r²SCAN gives near-interfacial O_i defect in an a-ZrO2/a-Al2O3 stack (0.2 Å deep in amorphous Al2O3 measured from interface 2, 0 state with 1 Al, 1 O and 2 Zr neighbours, -2 state with 1 Al and 2 Zr neighbours) (remark: one site in one model; shallow levels aren't counted) a stable charge with the Fermi level at the VBM of amorphous ZrO2 of 0.00 e and a stable charge with the Fermi level at the CBM of amorphous ZrO2 of -2 e.